Simulation summary

- rhombohedral InGaPAs (space group R3m, rhombohedral), point defect As(In)⁰, 28-atom cell, from the pure elements: SevenNet-0 (machine-learned potential) energy of formation 0.93 eV
- corundum-type In2O3 (space group R-3c), (0001) surface, 4.9 Å film: DFT-r2SCAN E_vac − E_CBM 4.06 eV; vs lab value: In2O3 (Ia-3): electron affinity 4.5 eV